Simulation summary

r2SCAN+rVV10 run on α-cristobalite SiO2(101) with 4.9 single silanols per nm², loss peak (mostly the C-H stretch of CH bonded to two C and Hf) in the infrared difference spectrum (after less before, reacting groups only, field normal to the surface, 20 cm-1 line width) of the step O-Hf(C5H5)(NMe2)2* → O-HfH(C5H5)(NMe2)* + MeN=CH2 (earlier: HfCp(NMe2)3 binds at O-H and loses NMe2 as HNMe2), 1.6 nm² cell (remark: such values missed their lab check in r2SCAN+rVV10; the product may have lower forms) finished: harmonic frequency ω = 3232 1/cm
PBEsol at r2SCAN's lattice run on diamond cubic silicon in Fd-3m, cubic, Ge–C complex (Ge_Si–C_i), charge 0, Cs symmetry, local vibrational mode: the 2nd highest of 2, mainly a stretch of Si-C finished: harmonic vibrational frequency (64-site supercell, single k-point) = 894 1/cm